Calculated properties

1. SrPbCdO2Cl2 [Cm]: GGA-PBEsol (remark: without LO-TO splitting) maximum zone-center phonon frequency (no LO-TO splitting) 533 cm⁻¹
2. Bi2O2Te [I4/mmm]: GGA-PBEsol (remark: without LO-TO splitting) maximum zone-center phonon frequency (no LO-TO splitting) 394 cm⁻¹
3. KTlSi [P-6m2]: GGA-PBEsol (remark: without LO-TO splitting) maximum zone-center phonon frequency (no LO-TO splitting) 271 cm⁻¹
4. Ti2RhPtGa2 [P-6m2], (0001) plane strained biaxially by +2.4%: GGA-PBEsol (remark: without LO-TO splitting) maximum zone-center phonon frequency (no LO-TO splitting) 303 cm⁻¹
5. Ag2HgSnS3Se [Cm], uniaxial [010] strain of +2%, laterally clamped: r²SCAN (remark: without LO-TO splitting) maximum zone-center phonon frequency (no LO-TO splitting) 321 cm⁻¹
6. Y2Sc2AlN5 [R3m], +2% uniaxial strain along [1-100]: HSE (remark: without LO-TO splitting) maximum zone-center phonon frequency (no LO-TO splitting) 681 cm⁻¹
7. Au2CdI4 [P-42m]: GGA-PBEsol (remark: without LO-TO splitting) maximum zone-center phonon frequency (no LO-TO splitting) 146 cm⁻¹
8. In3GaPSb3 [R3m], at 1 GPa: r²SCAN (remark: without LO-TO splitting) maximum zone-center phonon frequency (no LO-TO splitting) 308 cm⁻¹